Mg$_{4}$MoO$_{10}$Te (Amm2) was studied in HSE06 hybrid DFT, where its density equals 4.174 g/cm³, its mean nearest-neighbor separation equals 1.917 Å, its lattice parameter a equals 9.896 Å, its b-axis lattice constant equals 3.832 Å, its unit cell dimension c equals 10.09 Å and its avg. distance from Te to its 6 NNs equals 1.915 Å.
potassium silver tin fluoride (KAgSnF$_{6}$) (P312) was studied in r2SCAN meta-GGA, where its density equals 3.879 g/cm³, its mean nearest-neighbor separation equals 2.109 Å, its lattice parameter a equals 5.999 Å and its mean bond length between the Sn site and its 6 nearest neighbours equals 1.978 Å.
intermetallic MgHf$_{2}$Sn (P4/mmm) was studied in r2SCAN meta-GGA, where its density equals 9.855 g/cm³, its mean nearest-neighbor separation equals 3.051 Å, its lattice parameter a equals 4.314 Å, its unit cell dimension c equals 4.526 Å and its mean bond length between the Hf site and its 12 nearest neighbours equals 3.101 Å.
CsCl-type IrY was studied in r2SCAN meta-GGA, where its density equals 11.71 g/cm³, its mean nearest-neighbor separation equals 2.958 Å, its lattice parameter a equals 3.416 Å and its mean bond length between the Ir site and its 8 nearest neighbours equals 2.958 Å. Measurements on it find a = 3.4 Å.
NaSbTe$_{2}$ (R3m) was studied in r2SCAN meta-GGA, where its density equals 5.139 g/cm³, its mean nearest-neighbor separation equals 3.135 Å, its lattice parameter a equals 4.370 Å, its unit cell dimension c equals 23.44 Å and its mean bond length between the Na site and its 6 nearest neighbours equals 3.301 Å. In experiments on NaSbTe2 (cubic, Fm-3m), the density is 5.24 g/cm³ (X-ray density, metastable, quenched).
Within r2SCAN meta-GGA, intermetallic ZrPtNiGa (P$\bar{6}$m2) is found to have a density of 10.83 g/cm³, a mean nearest-neighbor separation of 2.577 Å, a lattice parameter a of 4.179 Å, a unit cell dimension c of 8.411 Å and an average distance from the Zr site to the atoms in its nearest-neighbour shell of 2.872 Å.
Within r2SCAN meta-GGA, intermetallic Nb$_{4}$Au (I4/m) is found to have a density of 10.54 g/cm³, a mean nearest-neighbor separation of 2.840 Å, a lattice parameter a of 7.186 Å, a unit cell dimension c of 3.469 Å and a mean bond length between the Nb site and its 14 nearest neighbours of 3.045 Å.
Within r²SCAN+D3(BJ), magnesium zinc mercury chloride (MgZnHgCl$_{6}$) (Cm) is found to have a density of 4.022 g/cm³, a mean nearest-neighbor separation of 2.499 Å, a lattice parameter a of 15.77 Å, a b-axis lattice constant of 3.665 Å, a unit cell dimension c of 7.323 Å and a β (conventional cell) of 101.1 degrees.